Within HSE06-D3(BJ)//r2SCAN+rVV10, the etch step (*O)3SiF + H2O(g) + H2O(g) → (*O)2SiF(OH) + *OH + H2O(g) (H2O breaking the Si-O back bond, with a second H2O as the proton's relay) on a-SiO2 surface with OH coverage of 4.1 nm⁻² (cleavage of the 1.61 Å bond of the Si initially coordinated by F at 1.58 Å and O at 1.60, 1.61 and 1.63 Å, cell area 1.45 nm²) (remark: r2SCAN+rVV10 missed its lab check on barriers; a higher saddle may lie on the way; one patch of a glass that a learned potential made; one site of one small amorphous model; other bonds change too; the reference surface relaxed to a lower form; the surface is metastable, as it has a lower form) is found to have a ΔE‡ relative to the adsorbed reactants of 0.90 eV, a transition-state energy minus the sum of the isolated reactant energies of -0.25 eV and a reverse activation barrier with respect to the adsorbed final state of 1.61 eV.